Calculated properties

1. wurtzite gallium(III) nitride [No. 186], In-vacancy pair (In_{Ga}–Vac_{Ga}), charge 0, spin 3/2, about Cs symmetry, nucleus: N with 3 Ga at 1.92 to 1.93 Å, 3.61 Å from the atom with the most spin, mean of 2 alike: HSE06 ¹⁴N principal hyperfine coupling constant (smallest in magnitude) 0.42 MHz, intermediate-magnitude principal value of the ¹⁴N hyperfine tensor 0.43 MHz, largest-magnitude principal component of the nitrogen-14 hyperfine interaction 36.9 MHz, core contribution to A_iso(¹⁴N) -12.5 MHz
2. wurtzite AlN [P63mc], Zn on Al's site next to Zr on Al's site, charge +1, spin 1/2, about Cs symmetry, nucleus: N with 4 Al at 1.89 to 1.90 Å, 2.92 Å from the atom with the most spin: HSE06 ¹⁴N principal hyperfine coupling constant (smallest in magnitude) -0.01 MHz, intermediate-magnitude principal value of the ¹⁴N hyperfine tensor 0.02 MHz, largest-magnitude principal component of the nitrogen-14 hyperfine interaction 7.89 MHz, core contribution to A_iso(¹⁴N) -2.51 MHz